gaseous ethanethiol (EtSH), C atom (bonded to 3 H and C), molecule in vacuo
functional: HSE06 ΔSCF on r²SCAN+rVV10 geometries
core-level C 1s binding energy (from the vacuum level, calibrated to one measured line): 290.91 eV
core-level C 1s binding-energy shift (relative to C bonded to 4 H in gaseous CH4): 0.07 eV

reaction Ru(dmpd)2* + H* → Ru(dmpd)* + Hdmpd* on Ru(10-15), Hdmpd: 2,4-dimethyl-1,3-pentadiene, dmpd: 2,4-dimethylpentadienyl
functional: rev-vdW-DF2
remark: this method missed its lab check; only an estimate, as no saddle converged
activation barrier from the separately adsorbed reactants: 1.63 eV

the gas-phase dissociation V(O)H⁻ → VH + O⁻
functional: ωB97M-V//ωB97X-D3(BJ)
remark: not checked against measurements; unsure, as CCSD(T) disagrees
dissociation energy at 0 K: 5.90 eV

clean (111) facet of Cu, tetrakis(dimethylamido)hafnium adsorbed on a full inhibitor layer of hexanethiol (bound by HexSH → C6H13S* + ½ H2; 6.1 per nm²), 1.48 nm² supercell
functional: rev-vdW-DF2//r²SCAN+rVV10
remark: not checked against measurements
molecular adsorption energy (negative if bound): -0.39 eV

polar orthorhombic (Pca21) HfO2 with Ti on 12.5% of the cation sites, (111) layer biaxially strained by -2%, one Hf28Ti4O64 quasirandom cell, no configurational averaging
functional: r²SCAN+rVV10
mean Bader charge of Ti: 2.36 e
mean Bader charge of Hf: 2.72 e
mean Bader charge of O: -1.34 e

H elimination from cyclo[C(CH2)CHCHCHCH]* to give cyclo[C(CH)CHCHCHCH]* + H* on the Si-terminated (011) face of PtSi (b < a < c)
functional: r²SCAN+rVV10//rev-vdW-DF2
remark: not checked against measurements
reaction energy (each species adsorbed separately): 0.55 eV

4H-silicon carbide (space group P6_3mc), H–C defect pair (H_i–C_Si), Si_k site, net magnetic moment 1 μB when the charge is 0 and 0 μB when it is -1
functional: r2SCAN
remark: such energies were too low in their lab check
vertical photoionization energy (electron release from charge -1): 1.13 eV
vertical emission energy if radiative (hole capture at charge -1): 1.48 eV

amorphous multicomponent oxide with In, Ga and Zn cations in a mole ratio of 3:1:1, O atom (bonded to 2 In, 1 Ga and 1 Zn at 1.87 to 2.54 Å), non-defective cell, melt-quench realization 3
functional: r2SCAN
remark: such values missed their lab check; a learned potential made the glass
quadrupole coupling C_Q of ¹⁷O: -2.64 MHz
field-gradient asymmetry η: 0.70

Ti_Al in RhAl(110) (top surface layer, Al/Rh-terminated)
functional: r²SCAN+rVV10 on rescaled rev-vdW-DF2 geometries
remark: the same calculation in rev-vdW-DF2 missed its lab check on pure metals
substitution energy (Ti taken from solid Ti, Al returned to solid Al): 0.47 eV
segregation energy (from the like site 4.3 Å deep, negative if this site is favored): 0.09 eV

the gas-phase dissociative ionization e⁻ + RuHF → RuH + F⁺ + 2 e⁻
functional: CCSD(T)//ωB97X-D3(BJ)
remark: not checked against measurements; a ground state's spin is unsure
thermochemical threshold energy at 0 K: 21.82 eV

t-zirconium dioxide, substitutional F impurity at the O site (FO)
functional: HSE06
remark: the host's gap may be too narrow; this method missed its lab check
transition level above valence band (+1/-1): 5.41 eV
transition level below conduction band (+1/-1): 0.33 eV

shorted BaTiO3 FeCAP (P4mm phase, (001) orientation) with SrO-terminated SrRuO3(001) on both sides, 9 cation planes thick, ending in TiO2, cubic perovskite SrRuO3 strained to fit the film, abrupt single-domain model, polarity named as it started, at the interface that the polarization points toward
functional: r²SCAN+rVV10
remark: not checked against measurements; the film lost most of its polarization as it relaxed
areal density of contacts from the film's Ti to the electrode's O: 6.4 per nm²
shortest length of contacts from the film's Ti to the electrode's O: 1.90 Å
mean length of contacts from the film's Ti to the electrode's O: 1.90 Å
areal density of contacts from the film's O to the electrode's Sr: 25.4 per nm²
shortest length of contacts from the film's O to the electrode's Sr: 2.74 Å
mean length of contacts from the film's O to the electrode's Sr: 2.74 Å